BaO6PdSe2 [C2/c], selenium-site arsenic
functional: the study of a defect (r2SCAN, against HSE06's band edges)
E_f(defect) at EF = (EV + EC)/2 for the most favorable chemical potentials: 1.17 eV